DFT results

Cu₄Ag₃ [I4/mmm]; DFT (LDA) (remark: doubtful: it includes the strain energy of another functional's geometry); formation energy 0.08 eV/atom
Si2N2O [Cmc21], Cd substituting for Si, 1 in 16; HISS; theoretical widest gap near the Fermi level 4.090 eV; theoretical gap between filled and empty levels 2.041 eV; net spin moment of the cell 2 μB; largest spin moment on one atom 0.629 μB